Computed values

1. cleavage of AlI4* into AlI3* and I* on Al/Cu-terminated η2-CuAl(001) (setting with b shortest and a longest): rev-vdW-DF2 r(Al···I) of the scissile bond in the transition structure 3.58 Å, rigid-slab imaginary frequency at the first-order saddle point, given as a positive number 17 cm-1, net Bader charge on the adsorbate in the activated complex -1.27 e, zero-point energy contribution to the forward activation barrier 0.00 eV
2. dissociation of adsorbed AlI3 into adsorbed AlI2 and I on Al/Co-terminated CoAl(110) with 6.6 preadsorbed Cl atoms per nm², supercell area of 0.91 nm²: rev-vdW-DF2 (remark: the saddle has no imaginary mode on a rigid slab; the layer rearranges into a higher form than its reference, and a lower one may exist) r(Al···I) of the scissile bond in the transition structure 2.69 Å, net Bader charge on the adsorbate in the activated complex 0.49 e, zero-point energy contribution to the forward activation barrier -0.01 eV
3. dissociation of adsorbed AlI3 into adsorbed AlI2 and I on the Br-covered, Al-terminated Al3Ta(110) surface (7.2 Br nm⁻²), supercell area of 1.4 nm²: rev-vdW-DF2 (remark: the layer has a lower arrangement that the search missed; the surface itself rearranges; counts from the reactant's rearranged layer; may include a further rebuilding of the surface) r(Al···I) of the scissile bond in the transition structure 3.04 Å, rigid-slab imaginary frequency at the first-order saddle point, given as a positive number 12 cm-1, net Bader charge on the adsorbate in the activated complex 0.07 e, zero-point energy contribution to the forward activation barrier -0.01 eV